Calculated properties

Within RPBE//rev-vdW-DF2, Hf(NH)Cl3* dissociation to Hf(NH)Cl2* + Cl* on the HfN(100) surface exposing both Hf and N is found to have an activation barrier relative to the adsorbed reactant of 0.84 eV.
the reaction Pt(PF3)* → Pt* + PF3* on Si-terminated PtSi(011) (axes b < a < c) precovered with 12.7 Pt per nm² (supercell area of 1.58 nm²) was studied in r2SCAN+rVV10//rev-vdW-DF2 (remark: the same calculation in rev-vdW-DF2 missed its lab check on clean surfaces' barriers; the surface itself rearranges; the layer rearranges into a lower form than its reference; an adsorbed state may be short-lived; the layer has a lower arrangement that the search missed; the barrier may be far too high, as the path may not begin at the reactant's lowest pose; counts from the reactant's rearranged layer; the top may be too high, as its layer is in a higher form than the reactant's; the layer is metastable; only an estimate, as no saddle converged), where its activation barrier relative to the adsorbed reactant equals 0.42 eV.
the reaction Rh(CH3C(O)CHC(CH2)O)(cod)* → Rh(cod)* + CH3C(O)CHC(CH2)O* on Rh(100) (cod: 1,5-cyclooctadiene) was studied in optB88-vdW//rev-vdW-DF2 (remark: the same calculation in rev-vdW-DF2 missed its lab check; a bond is so stretched that an adsorbate may be little more than its pieces; the saddle has no imaginary mode on a rigid slab; the barrier may be too low, as DFT didn't follow the whole path), where its activation barrier relative to the adsorbed reactant equals 0.42 eV.
the dissociation of adsorbed HCOOH to adsorbed HCO and OH on the Mo(110) surface with CH2CHCHCH2 preadsorbed at a coverage of 1.8 nm⁻² (supercell area of 1.12 nm²) was studied in optB88-vdW//rev-vdW-DF2 (remark: the same calculation in rev-vdW-DF2 missed its lab check on clean surfaces' barriers; the layer has a lower arrangement that the search missed), where its activation barrier relative to the adsorbed reactant equals 0.17 eV, its reverse activation energy relative to the separately adsorbed products equals 1.64 eV and its transition-state energy relative to that on the clean surface, both referenced to the gas phase equals -0.03 eV.
the elementary step CHC* → CH* + C* on Ti5Si3(0001) with mixed Si/Ti termination was studied in rev-vdW-DF2 (remark: this method missed its lab check; the program warned about an electronic state), where its activation barrier relative to the adsorbed reactant equals 1.97 eV.
the reaction Co(PF3)4* → Co(PF3)3* + PF3* on Co/Si-terminated CoSi2(110) was studied in r2SCAN+rVV10//rev-vdW-DF2 (remark: the same calculation in rev-vdW-DF2 missed its lab check), where its activation barrier relative to the adsorbed reactant equals 0.17 eV.
the reaction Al(N(CH3)2)(dmap)* → Al(dmap)* + N(CH3)2* on Al-terminated Ni2Al3(10-11) (dmap: 1-dimethylamino-2-propoxide) was studied in rev-vdW-DF2 (remark: this method missed its lab check), where its activation barrier relative to the adsorbed reactant equals 1.06 eV.
the reaction Si3H8* → SiH3SiH2SiH2* + H* on Si-terminated TaSi2(10-12) precovered with 11.8 Si per nm² (1.53 nm² cell) was studied in RPBE//rev-vdW-DF2 (remark: the reactant is unbound in this method, so this means little), where its activation barrier relative to the adsorbed reactant equals 0.47 eV.